DFT results

| Crystal | Space group | System | Functional | Result |
|---|---|---|---|---|
| Mg$_2$YSi$_2$ | P4/mmm, #123 | +1.6% biaxial strain in the (001) plane | HSEsol | volume 20 Å³/atom |
| HfMoSe2Te2 | P3m1 | - | r2SCAN+rVV10 | density 7.525 g/cm³; mean distance to the nearest neighbour 2.669 Å; lattice constant a 3.654 Å; lattice constant c 13.12 Å; mean distance from the Mo site to its 6 nearest neighbours 2.670 Å |
| Rb$_3$LaI$_6$ | C2/m, #12 | - | DD-RSH-CAM | calculated smallest direct gap 6.080 eV |
| GeTe$_2$ | P2$_1$/c, #14 | at 6 GPa | rVV10 | volume 28 Å³/atom |
| TaPtGe | P21/m | - | PET-OMat-S (machine-learned potential) | lowest optical phonon at the zone centre (negative if imaginary) 67.74 cm⁻¹ |
| ZrWAlC | P$\bar{3}$m1, #164 | - | DFT-PBEsol | volume 15 Å³/atom |
| ordered PtSe$_{1.2}$Te$_{0.8}$ | P3m1, #156 | +1.5% uniaxial strain along [11-20] | rVV10 | lowest optical phonon at the zone centre (negative if imaginary) 20.02 cm⁻¹ |
| WRu$_2$Ni | P4/mmm, #123 | - | DFT (LDA) | calculated band gap 0.0 eV |
| Mg2La3Sn | Cmmm | - | HISS | calculated band gap 0.0 eV |
| YTiNO$_2$ | I2$_1$2$_1$2$_1$, #24 | - | r2SCAN+D3(BJ) | volume 11 Å³/atom |
| ordered Sr$_{0.5}$Ca$_{0.5}$Se$_2$ | C2, #5 | - | DFT (LDA) | energy of mixing from SrSe2 and CaSe2 in the C2/c structure 1.456 meV/atom |
| PtLiZn | I4mm, #107 | - | DFT (LDA) | volume 13 Å³/atom |